formula & symmetry & method & calculated smallest direct gap [eV] \\
\hline
CaSrLi$_8$B$_4$O$_{12}$ & P2/m & HSE06@PBE & 6.254 \\
ScAlN2 & Pna21 & HSE06 & 4.355 \\